Relaxed structures from a DFT study of interstitial H near the interface of SiO2 on the polar faces of 4H-SiC (model 3)

They can include metastable forms and reference structures, such as a clean host or a free molecule. Learned potentials proposed many of the starting structures, and made any amorphous part.

A periodic cell (C91H9O62Si119, charge -1), relaxed in r2SCAN:
281
Lattice="11.0972 0 0 -0.4268 11.089 0 -0.2774 0.1456 26.3739" pbc="T T T"
C 4.098 4.489 0.605
C 3.255 7.483 0.569
C 7.994 0.79 0.696
C 5.004 1.527 0.722
C 1.964 2.189 0.726
C 10.095 2.998 0.742
C 7.11 3.76 0.685
C 1.125 5.224 0.733
C 5.487 9.644 0.67
C 11.001 0.044 0.847
C 9.267 5.963 0.801
C 6.287 6.703 0.763
C 0.29 8.189 0.79
C 2.422 10.428 0.794
C 8.469 8.965 0.852
Si 9.75 1.232 1.308
Si 6.714 2.021 1.322
Si 3.692 2.749 1.262
Si 0.703 3.483 1.302
Si 8.83 4.233 1.326
Si 5.825 4.977 1.304
Si 2.838 5.74 1.25
Si 4.989 7.942 1.292
Si 1.995 8.678 1.322
Si 4.171 10.885 1.308
Si -0.132 6.469 1.357
Si 8.002 7.201 1.355
Si 10.186 9.487 1.424
Si 7.15 10.183 1.379
Si 1.503 0.51 1.457
C 9.681 1.292 3.247
C 6.704 2.026 3.216
C 3.708 2.766 3.18
C 0.729 3.492 3.21
C 8.83 4.237 3.225
C 5.836 4.979 3.199
C 2.861 5.732 3.169
C -0.121 6.458 3.248
C 7.99 7.211 3.243
C 4.986 7.941 3.196
C 2.019 8.678 3.229
C 4.16 10.89 3.214
C 1.603 0.543 3.325
C 10.141 9.406 3.317
C 7.14 10.163 3.255
Si 5.415 3.255 3.826
Si 2.433 4 3.816
Si 10.548 4.73 3.847
Si 7.554 5.474 3.84
Si 4.56 6.216 3.824
Si 1.587 6.955 3.849
Si 6.701 8.433 3.849
Si 3.717 9.172 3.848
Si 6.283 0.301 3.859
Si 3.303 1.041 3.857
Si 0.297 1.773 3.872
Si 8.415 2.513 3.857
Si 9.703 7.693 3.887
Si 0.742 9.905 3.908
Si 8.86 10.654 3.88
C 5.422 3.256 5.731
C 2.441 4.001 5.73
C 7.556 5.474 5.743
C 4.567 6.216 5.729
C 6.283 0.296 5.756
C 3.307 1.044 5.762
C 0.307 1.782 5.774
C 8.411 2.518 5.759
C 10.554 4.734 5.753
C 1.592 6.954 5.755
C 9.698 7.685 5.784
C 6.701 8.426 5.751
C 3.72 9.172 5.754
C 0.745 9.904 5.804
C 8.846 10.645 5.78
Si 1.593 0.551 6.393
Si 9.697 1.284 6.378
Si 6.704 2.024 6.36
Si 3.719 2.77 6.361
Si 0.739 3.507 6.375
Si 8.845 4.244 6.361
Si 5.846 4.983 6.351
Si 2.866 5.722 6.367
Si -0.113 6.46 6.384
Si 7.988 7.198 6.372
Si 4.993 7.936 6.369
Si 2.019 8.673 6.398
Si 10.128 9.413 6.403
Si 7.138 10.148 6.376
Si 4.149 10.895 6.377
C 6.702 2.018 8.247
C 8.856 4.249 8.249
C 5.846 4.985 8.244
C 1.589 0.551 8.3
C 9.701 1.279 8.264
C 3.715 2.77 8.253
C 0.745 3.51 8.276
C 2.865 5.722 8.268
C -0.105 6.471 8.284
C 7.996 7.201 8.263
C 4.992 7.932 8.266
C 2.018 8.673 8.299
C 10.13 9.417 8.306
C 7.139 10.138 8.27
C 4.144 10.89 8.269
Si 7.14 3.753 8.842
Si 10.974 0.055 8.93
Si 7.993 0.781 8.867
Si 4.985 1.534 8.875
Si 2.023 2.279 8.917
Si 10.131 3.002 8.878
Si 4.135 4.487 8.887
Si 1.164 5.235 8.913
Si 9.284 5.979 8.886
Si 6.29 6.711 8.874
Si 3.289 7.437 8.921
Si 0.314 8.194 8.945
Si 8.428 8.914 8.923
Si 5.427 9.656 8.888
Si 2.44 10.4 8.917
C 7.987 0.768 10.745
C 7.146 3.754 10.71
C 10.968 0.063 10.849
C 4.978 1.533 10.765
C 2.028 2.286 10.834
C 10.133 2.992 10.763
C 4.13 4.488 10.788
C 1.161 5.239 10.82
C 9.303 5.982 10.777
C 6.301 6.714 10.757
C 3.283 7.431 10.84
C 8.44 8.904 10.844
C 5.426 9.648 10.779
C 2.439 10.404 10.819
C 0.321 8.208 10.874
Si 6.706 2.02 11.291
Si 8.865 4.246 11.319
Si 5.859 4.984 11.315
Si 1.591 0.557 11.444
Si 9.652 1.291 11.432
Si 0.724 3.514 11.418
Si 8.008 7.158 11.444
Si 5.007 7.918 11.399
Si 7.139 10.137 11.396
Si 4.156 10.89 11.399
Si 3.744 2.778 11.471
Si 2.857 5.7 11.48
Si -0.1 6.477 11.471
Si 2.034 8.695 11.499
Si 10.134 9.436 11.521
C 6.702 1.999 13.105
C 8.893 4.257 13.145
C 5.843 4.988 13.134
C 1.593 0.59 13.332
C 0.696 3.519 13.304
C 5.015 7.884 13.277
C 7.126 10.113 13.276
C 4.178 10.886 13.288
C 9.6 1.301 13.364
C 2.853 5.678 13.448
C -0.074 6.489 13.397
C 8.014 7.113 13.376
C 2.068 8.723 13.442
C 3.778 2.784 13.457
C 10.142 9.462 13.491
Si 6.311 0.337 13.788
Si 3.348 1.028 13.924
Si 0.226 1.796 13.851
Si 8.271 2.656 13.87
Si 5.634 3.303 13.901
Si 10.502 4.761 13.897
Si 7.524 5.268 13.893
Si 4.621 6.141 13.874
Si 6.727 8.355 13.856
Si 1.64 6.996 14.049
Si 9.703 7.685 14.028
Si 3.842 9.163 13.976
Si 8.765 10.663 14.01
Si 2.375 3.916 14.052
Si 0.795 9.995 14.078
C 7.152 3.73 15.121
O 6.44 0.562 15.407
O 3.411 0.854 15.55
O 0.081 1.862 15.467
O 10.206 4.829 15.532
O 4.848 5.939 15.488
H 9.689 7.652 15.511
O 6.692 8.255 15.484
O 4.213 9.146 15.612
O 8.447 10.677 15.648
O 2.037 3.636 15.69
O 1.774 7.188 15.69
O 1.006 10.244 15.726
H 7.159 3.723 16.207
Si 1.002 2.643 16.534
Si 5.536 8.746 16.508
Si 7.102 11.105 16.472
Si 2.394 0.169 16.602
Si 10.51 4.88 17.117
Si 4.718 6.037 17.087
Si 1.873 6.742 17.244
O 6.286 9.951 17.295
O 1.694 1.443 17.352
O 7.918 1.188 17.494
O -0.012 3.421 17.527
O 0.599 5.855 17.52
O 3.184 5.853 17.508
O 5.204 7.53 17.52
O 5.539 4.857 17.804
O 2.736 10.533 17.809
O 9.323 5.498 18.034
O 1.841 7.845 18.426
Si 7.631 1.65 18.998
O 7.088 3.175 19.031
Si 5.766 4.093 19.212
O 10.517 7.654 19.416
Si 2.602 10.531 19.423
Si 9.632 6.277 19.455
O 4.512 3.154 19.619
O 6.534 0.683 19.715
Si 0.918 8.224 19.72
O 9.018 1.547 19.826
O 1.171 9.836 19.826
O 3.852 9.613 19.908
O 8.183 6.696 20.01
O 3.092 0.936 20.059
O 6.004 5.216 20.347
O 10.418 5.184 20.37
O 5.89 7.872 20.505
Si 3.873 2.179 20.76
Si 6.784 6.559 20.798
Si 4.786 8.93 21.041
O 1.349 7.639 21.175
Si 6.291 0.596 21.332
Si 9.078 1.656 21.442
O 5.039 1.548 21.693
O 2.932 3.068 21.715
O 9.399 3.183 21.816
Si 10.347 4.482 21.829
O 5.578 10.153 21.765
O 7.62 1.207 22.015
O 3.814 8.117 22.026
O 10.174 0.683 22.09
O 2.777 5.7 22.056
Si 2.466 7.275 22.295
O 0.694 4.118 22.427
O 7.119 6.398 22.372
Si 2.296 4.256 22.603
O 9.636 5.537 22.799
O 8.867 9.646 23.328
Si 8.252 6 23.451
Si 9.617 11.077 23.557
H 2.59 0.996 23.672
O 2.03 7.59 23.854
O 2.708 4.195 24.175
O -0.002 11.033 24.158
O 8.691 7.277 24.31
Si 8.106 8.752 24.443
O 9.065 0.832 24.509
O 7.722 4.93 24.505
O 6.493 8.635 24.488
O 5.261 4.075 24.618
O 4.021 9.055 24.642
O 7.184 2.43 24.672
O 4.085 6.375 24.747
O 5.98 11.109 24.67
Si 1.731 0.663 24.817
Si 3.192 7.712 25.045
Si 3.91 4.796 25.112
Si 7.622 0.987 25.219
Si 6.748 3.86 25.211
Si 5.413 9.67 25.185
O 1.576 2.08 25.644
O 2.081 10.62 25.704
O 8.517 9.42 25.835
H 4.743 1.652 25.996
H 9.834 3.128 26.016
H 0.796 5.378 26.007
H 6.042 6.849 26.042
H 9.017 6.125 26.086
H -0.022 8.378 26.066

A periodic cell (C91H9O62Si119, charge -1), relaxed in r2SCAN:
281
Lattice="11.0972 0 0 -0.4268 11.089 0 -0.2774 0.1456 26.3739" pbc="T T T"
C 4.145 4.49 0.617
C 3.335 7.47 0.616
C 0.071 0.052 0.742
C 8.063 0.79 0.673
C 5.056 1.52 0.704
C 10.159 3.012 0.724
C 7.15 3.756 0.685
C 1.19 5.221 0.746
C 5.547 9.645 0.689
C 1.987 2.183 0.753
C 9.33 5.964 0.787
C 6.348 6.707 0.768
C 0.373 8.169 0.782
C 8.546 8.982 0.819
C 2.449 10.406 0.839
Si 3.744 2.752 1.234
Si 9.803 1.262 1.266
Si 6.763 2.022 1.311
Si 0.757 3.501 1.328
Si 8.871 4.239 1.308
Si 5.869 4.98 1.302
Si 2.903 5.741 1.271
Si 8.062 7.202 1.335
Si 5.046 7.937 1.308
Si 4.222 10.877 1.28
Si -0.069 6.455 1.356
Si 2.076 8.643 1.357
Si 10.268 9.442 1.393
Si 7.207 10.184 1.366
Si 1.657 0.538 1.614
C 9.759 1.274 3.196
C 6.753 2.017 3.202
C 3.749 2.756 3.168
C 0.774 3.497 3.227
C 8.881 4.234 3.209
C 5.885 4.978 3.197
C 2.912 5.725 3.188
C -0.069 6.457 3.246
C 8.047 7.214 3.227
C 5.045 7.939 3.208
C 7.197 10.161 3.242
C 4.198 10.884 3.201
C 2.07 8.663 3.257
C 10.209 9.423 3.277
C 1.642 0.541 3.407
Si 6.329 0.293 3.846
Si 8.466 2.506 3.83
Si 5.463 3.253 3.817
Si 2.486 3.998 3.826
Si 7.603 5.473 3.829
Si 4.611 6.214 3.832
Si 6.754 8.43 3.846
Si 3.372 1.043 3.881
Si 0.339 1.791 3.898
Si 10.591 4.734 3.851
Si 1.639 6.942 3.865
Si 9.756 7.694 3.87
Si 3.772 9.164 3.857
Si 0.798 9.881 3.937
Si 8.91 10.649 3.865
C 6.327 0.29 5.742
C 8.461 2.508 5.732
C 5.467 3.252 5.72
C 2.486 3.995 5.733
C 10.596 4.736 5.75
C 7.603 5.473 5.73
C 4.613 6.213 5.731
C 6.749 8.425 5.743
C 3.354 1.041 5.771
C 0.345 1.784 5.782
C 1.636 6.948 5.762
C 9.745 7.693 5.766
C 3.765 9.17 5.757
C 0.787 9.898 5.814
C 8.895 10.645 5.762
Si 6.748 2.019 6.348
Si 5.891 4.981 6.346
Si 1.635 0.55 6.4
Si 9.738 1.282 6.379
Si 3.765 2.769 6.366
Si 0.781 3.51 6.38
Si 8.887 4.24 6.351
Si 2.912 5.717 6.371
Si -0.071 6.462 6.383
Si 8.033 7.198 6.364
Si 5.04 7.933 6.369
Si 2.066 8.666 6.405
Si 10.169 9.412 6.407
Si 7.182 10.145 6.369
Si 4.197 10.89 6.381
C 6.742 2.016 8.233
C 3.755 2.768 8.25
C 8.891 4.243 8.235
C 5.886 4.982 8.234
C 8.034 7.2 8.249
C 1.626 0.552 8.296
C 9.737 1.277 8.258
C 0.782 3.509 8.27
C 2.905 5.72 8.263
C -0.07 6.472 8.274
C 5.033 7.931 8.259
C 2.057 8.672 8.296
C 10.166 9.417 8.299
C 7.179 10.138 8.259
C 4.185 10.889 8.265
Si 7.176 3.75 8.837
Si -0.087 0.055 8.929
Si 8.028 0.779 8.863
Si 5.024 1.533 8.874
Si 2.061 2.28 8.918
Si 10.166 3.001 8.873
Si 4.176 4.484 8.884
Si 1.201 5.235 8.906
Si 9.317 5.975 8.875
Si 6.329 6.709 8.869
Si 3.328 7.436 8.918
Si 0.35 8.194 8.94
Si 8.464 8.912 8.919
Si 5.466 9.654 8.886
Si 2.479 10.4 8.915
C 8.017 0.768 10.735
C 7.176 3.753 10.703
C 6.333 6.712 10.748
C -0.098 0.064 10.84
C 5.01 1.532 10.759
C 2.06 2.289 10.827
C 10.163 2.992 10.753
C 4.166 4.484 10.775
C 1.191 5.239 10.801
C 9.327 5.979 10.757
C 3.315 7.431 10.826
C 8.472 8.904 10.835
C 5.458 9.648 10.772
C 2.471 10.408 10.808
C 0.351 8.209 10.859
Si 6.737 2.02 11.289
Si 8.894 4.245 11.315
Si 5.889 4.984 11.316
Si 1.622 0.56 11.442
Si 9.681 1.292 11.426
Si 0.753 3.518 11.412
Si -0.08 6.474 11.443
Si 8.038 7.157 11.437
Si 5.037 7.916 11.394
Si 7.17 10.137 11.39
Si 4.185 10.889 11.398
Si 3.776 2.778 11.471
Si 2.891 5.695 11.46
Si 2.066 8.7 11.484
Si 10.166 9.438 11.517
C 6.727 2.001 13.099
C 8.915 4.257 13.139
C 5.865 4.992 13.136
C 1.62 0.594 13.324
C 9.624 1.302 13.347
C 0.716 3.525 13.291
C -0.066 6.485 13.343
C 5.04 7.883 13.268
C 7.154 10.115 13.264
C 4.2 10.884 13.283
C 2.879 5.67 13.399
C 8.041 7.114 13.363
C 2.094 8.724 13.413
C 3.803 2.786 13.453
C 10.17 9.466 13.483
Si 6.333 0.336 13.777
Si 0.25 1.8 13.839
Si 6.754 8.357 13.844
Si 3.372 1.03 13.93
Si 8.295 2.656 13.866
Si 5.658 3.304 13.9
Si 10.521 4.769 13.897
Si 7.548 5.27 13.891
Si 4.634 6.143 13.875
Si 2.393 3.921 14.044
Si 1.648 6.979 13.954
Si 9.732 7.686 14.009
Si 3.865 9.158 13.972
Si 8.79 10.668 14.004
Si 0.826 9.998 14.077
C 7.175 3.732 15.119
O 6.451 0.56 15.391
O 0.083 1.879 15.446
O 10.219 4.871 15.527
O 4.812 5.951 15.493
H 9.732 7.644 15.491
O 6.725 8.265 15.467
O 3.435 0.866 15.552
O 1.715 7.099 15.565
O 4.236 9.128 15.607
O 8.466 10.704 15.637
O 2.04 3.655 15.677
O 1.048 10.259 15.715
H 7.178 3.722 16.205
Si 0.991 2.667 16.523
Si 5.573 8.749 16.503
Si 7.114 11.118 16.462
Si 2.414 0.192 16.618
Si 10.505 4.904 17.131
Si 4.686 6.086 17.1
Si 1.799 6.817 17.139
O 1.689 1.471 17.332
O 6.315 9.959 17.28
O 7.884 1.21 17.483
O -0.05 3.42 17.503
O 0.638 5.818 17.53
O 3.153 6.057 17.533
O 5.289 7.535 17.521
O 5.427 4.858 17.817
O 2.756 10.623 17.853
O 1.55 8.144 17.98
O 9.325 5.526 18.052
Si 7.544 1.651 18.985
O 6.978 3.163 18.999
Si 5.678 4.101 19.227
O 10.499 7.659 19.44
Si 9.576 6.32 19.488
Si 0.957 8.215 19.508
Si 2.554 10.566 19.47
O 6.48 0.658 19.712
O 4.423 3.176 19.652
O 8.94 1.588 19.801
O 1.138 9.826 19.823
O 3.817 9.662 19.932
O 8.095 6.769 19.978
O 3.002 0.97 20.135
O 5.986 5.207 20.357
O 10.291 5.202 20.441
O 1.871 7.358 20.476
O 5.697 7.82 20.658
Si 3.805 2.213 20.818
Si 6.714 6.58 20.812
Si 4.588 8.918 21.154
Si 6.216 0.558 21.329
Si 8.994 1.664 21.409
O 5.005 1.562 21.697
O 2.931 3.131 21.808
O 9.291 3.176 21.84
O 5.476 10.14 21.817
Si 10.288 4.447 21.872
O 10.126 0.683 22.005
O 7.571 1.146 22.009
O 2.518 5.781 22.206
Si 2.084 7.394 22.228
O 3.518 8.279 22.153
H 0.701 7.939 22.335
O 7.142 6.396 22.367
O 0.613 3.991 22.458
Si 2.2 4.298 22.672
O 9.633 5.468 22.917
O 8.794 9.638 23.257
Si 9.543 11.064 23.439
Si 8.242 6.006 23.468
O 1.997 7.51 24.068
O -0.081 11.049 24.101
O 2.663 4.2 24.253
O 8.702 7.288 24.318
Si 8.11 8.755 24.425
O 9.069 0.812 24.481
O 6.506 8.646 24.531
O 5.23 3.988 24.642
O 7.641 5.004 24.555
O 7.245 2.459 24.664
O 4.011 9.087 24.729
O 5.977 11.128 24.689
O 4.203 6.372 24.795
Si 3.915 4.804 25.106
Si 3.225 7.68 25.055
Si 7.63 0.999 25.19
Si 6.733 3.863 25.208
Si 5.419 9.679 25.199
Si 0.861 0.401 25.555
O 1.387 1.979 25.707
O 8.596 9.443 25.799
O 1.787 10.57 25.789
H 4.783 1.65 25.979
H 9.916 3.18 25.999
H 0.874 5.376 26.02
H 6.076 6.851 26.047
H 9.088 6.131 26.072
H 0.113 8.315 26.057

A periodic cell (C91H9O62Si119, charge -1), relaxed in r2SCAN:
281
Lattice="11.0972 0 0 -0.4268 11.089 0 -0.2774 0.1456 26.3739" pbc="T T T"
C 4.107 4.517 0.612
C 3.239 7.522 0.578
C 0.051 0.022 0.749
C 8.004 0.8 0.661
C 5.016 1.548 0.712
C 2.001 2.159 0.746
C 10.12 3.005 0.699
C 7.121 3.782 0.675
C 1.139 5.226 0.735
C 5.468 9.665 0.665
C 9.283 5.974 0.792
C 6.293 6.728 0.752
C 0.297 8.167 0.819
C 8.487 8.996 0.841
C 2.362 10.49 0.835
Si 9.781 1.236 1.224
Si 6.72 2.038 1.307
Si 3.711 2.765 1.26
Si 0.735 3.473 1.279
Si 8.844 4.242 1.305
Si 5.834 5 1.299
Si 2.844 5.771 1.255
Si 8.014 7.216 1.34
Si 4.982 7.963 1.281
Si 1.999 8.753 1.309
Si 4.098 10.906 1.258
Si -0.117 6.46 1.375
Si 10.214 9.457 1.427
Si 7.137 10.198 1.359
Si 1.618 0.537 1.616
C 9.72 1.278 3.18
C 6.719 2.034 3.2
C 3.722 2.778 3.184
C 0.743 3.498 3.199
C 8.848 4.24 3.206
C 5.849 4.993 3.192
C 2.87 5.745 3.172
C 8.002 7.223 3.229
C 4.993 7.954 3.188
C 2.023 8.683 3.239
C 7.149 10.174 3.237
C 4.167 10.906 3.201
C -0.11 6.461 3.258
C 10.161 9.428 3.305
C 1.598 0.56 3.424
Si 6.285 0.308 3.841
Si 8.435 2.51 3.819
Si 5.43 3.267 3.819
Si 2.447 4.011 3.814
Si 10.563 4.734 3.841
Si 7.569 5.481 3.826
Si 4.57 6.23 3.819
Si 6.706 8.442 3.836
Si 3.722 9.188 3.841
Si 3.33 1.054 3.879
Si 0.301 1.797 3.89
Si 1.6 6.967 3.852
Si 9.714 7.702 3.877
Si 0.76 9.9 3.937
Si 8.867 10.66 3.862
C 6.293 0.304 5.744
C 8.428 2.518 5.729
C 5.436 3.266 5.724
C 2.45 4.009 5.728
C 10.564 4.742 5.747
C 7.569 5.481 5.73
C 4.577 6.225 5.725
C 6.71 8.435 5.739
C 3.32 1.054 5.775
C 0.306 1.798 5.783
C 1.601 6.961 5.758
C 9.708 7.699 5.773
C 3.729 9.182 5.751
C 0.751 9.908 5.82
C 8.857 10.656 5.764
Si 6.716 2.03 6.344
Si 8.856 4.248 6.346
Si 5.857 4.992 6.342
Si 1.6 0.562 6.394
Si 9.703 1.292 6.376
Si 3.731 2.782 6.361
Si 0.747 3.519 6.377
Si 2.875 5.73 6.364
Si -0.104 6.469 6.377
Si 7.997 7.207 6.361
Si 5.002 7.946 6.361
Si 2.031 8.678 6.401
Si 10.134 9.422 6.403
Si 7.146 10.157 6.364
Si 4.162 10.902 6.375
C 6.713 2.025 8.234
C 8.863 4.253 8.236
C 5.854 4.993 8.236
C 1.595 0.561 8.297
C 9.706 1.286 8.26
C 3.724 2.78 8.251
C 0.752 3.519 8.274
C 2.874 5.73 8.264
C -0.099 6.479 8.277
C 8.003 7.208 8.252
C 5 7.939 8.259
C 2.026 8.681 8.299
C 10.134 9.425 8.303
C 7.147 10.146 8.259
C 4.154 10.897 8.265
Si 7.147 3.759 8.832
Si 10.98 0.063 8.926
Si 7.999 0.787 8.86
Si 4.994 1.543 8.867
Si 2.031 2.289 8.914
Si 10.137 3.009 8.871
Si 4.144 4.496 8.883
Si 1.171 5.245 8.908
Si 9.29 5.984 8.876
Si 6.298 6.719 8.866
Si 3.297 7.445 8.917
Si 0.32 8.201 8.939
Si 8.433 8.921 8.916
Si 5.435 9.663 8.882
Si 2.448 10.409 8.912
C 7.992 0.775 10.738
C 7.151 3.76 10.701
C 6.306 6.72 10.749
C 10.972 0.07 10.844
C 4.984 1.541 10.757
C 2.034 2.294 10.829
C 10.137 2.998 10.756
C 4.136 4.495 10.782
C 1.165 5.247 10.813
C 9.306 5.988 10.767
C 3.288 7.439 10.833
C 8.444 8.91 10.837
C 5.432 9.655 10.772
C 2.444 10.412 10.812
C 0.325 8.215 10.867
Si 6.711 2.027 11.284
Si 8.869 4.252 11.31
Si 5.864 4.991 11.307
Si 1.596 0.565 11.438
Si 9.656 1.298 11.426
Si 0.729 3.521 11.411
Si 8.012 7.165 11.436
Si 5.012 7.925 11.391
Si 7.143 10.144 11.389
Si 4.16 10.897 11.39
Si 3.75 2.785 11.465
Si 2.862 5.708 11.472
Si -0.098 6.484 11.461
Si 2.039 8.703 11.489
Si 10.138 9.443 11.514
C 6.706 2.006 13.097
C 8.895 4.263 13.135
C 5.847 4.995 13.127
C 1.596 0.597 13.325
C 0.699 3.526 13.296
C 5.018 7.89 13.269
C 7.129 10.119 13.268
C 4.18 10.892 13.277
C 9.603 1.308 13.357
C 2.856 5.685 13.437
C -0.074 6.495 13.385
C 8.017 7.119 13.368
C 2.07 8.731 13.428
C 3.782 2.79 13.451
C 10.143 9.469 13.484
Si 6.312 0.342 13.776
Si 0.229 1.803 13.845
Si 6.729 8.361 13.849
Si 3.351 1.033 13.919
Si 8.273 2.663 13.863
Si 5.637 3.309 13.894
Si 10.503 4.767 13.888
Si 7.526 5.274 13.885
Si 4.623 6.147 13.865
Si 2.378 3.923 14.043
Si 1.64 7.004 14.029
Si 9.705 7.692 14.02
Si 3.843 9.17 13.964
Si 8.767 10.67 14.004
Si 0.796 10.001 14.069
C 7.154 3.738 15.115
O 6.43 0.563 15.395
O 3.414 0.853 15.544
O 0.084 1.871 15.459
O 10.199 4.828 15.521
O 4.846 5.945 15.479
H 9.693 7.657 15.503
O 6.69 8.259 15.477
O 4.21 9.152 15.601
O 8.443 10.688 15.641
O 2.042 3.643 15.68
O 1.764 7.202 15.667
O 1.005 10.249 15.717
H 7.159 3.731 16.2
Si 1.007 2.651 16.525
Si 5.532 8.751 16.498
Si 7.093 11.112 16.46
Si 2.393 0.171 16.596
Si 10.503 4.883 17.106
Si 4.697 6.047 17.076
Si 1.855 6.757 17.217
O 1.698 1.449 17.342
O 6.282 9.957 17.285
O 7.893 1.208 17.472
O -0.003 3.431 17.519
O 0.579 5.876 17.497
O 3.162 5.864 17.485
O 5.19 7.537 17.511
O 5.494 4.863 17.807
O 2.722 10.529 17.807
O 9.315 5.489 18.029
O 1.827 7.867 18.389
Si 7.588 1.671 18.971
O 7.018 3.182 19.012
Si 5.709 4.107 19.22
Si 9.634 6.264 19.45
O 10.515 7.645 19.415
Si 2.588 10.525 19.422
O 6.51 0.683 19.688
O 4.45 3.184 19.651
Si 0.922 8.208 19.703
O 8.981 1.62 19.789
O 1.167 9.818 19.839
O 3.846 9.618 19.91
O 3.058 0.935 20.045
O 8.188 6.668 20.021
O 5.977 5.23 20.347
O 10.438 5.171 20.351
O 5.914 7.889 20.477
Si 3.825 2.172 20.771
Si 6.779 6.561 20.794
Si 4.798 8.929 21.026
O 1.396 7.58 21.125
Si 6.266 0.604 21.306
Si 9.034 1.712 21.403
O 4.999 1.527 21.679
O 5.588 10.156 21.749
O 2.88 3.009 21.766
O 9.381 3.222 21.825
Si 10.346 4.51 21.828
O 10.101 0.692 22.015
O 7.572 1.273 21.975
O 2.822 5.643 22.048
O 3.847 8.08 22.003
Si 2.506 7.219 22.256
O 7.095 6.406 22.375
O 0.679 4.156 22.458
Si 2.285 4.231 22.638
O 9.633 5.604 22.755
O 8.92 9.678 23.337
Si 8.25 6.026 23.438
Si 9.553 11.181 23.518
O 2.016 7.554 23.785
H 1.011 9.583 24.093
O 0.297 0.333 24.177
O 2.696 4.194 24.214
O 8.66 7.306 24.306
O 8.917 0.861 24.439
Si 8.12 8.799 24.437
O 7.782 4.919 24.489
O 6.505 8.715 24.495
O 5.274 4.219 24.6
O 3.983 9.099 24.63
O 7.059 2.461 24.658
O 5.863 11.157 24.663
O 4.022 6.436 24.768
Si 3.112 7.78 25.039
O 1.357 9.783 24.969
Si 3.893 4.857 25.122
Si 7.512 1.023 25.189
Si 6.738 3.916 25.199
Si 5.372 9.697 25.182
Si 0.711 11.213 25.62
O 1.616 1.785 25.744
O 8.573 9.445 25.832
H 4.723 1.689 25.987
H 9.865 3.171 25.973
H 0.807 5.398 26.01
H 6.039 6.871 26.03
H 9.052 6.143 26.078
H -0.015 8.328 26.1
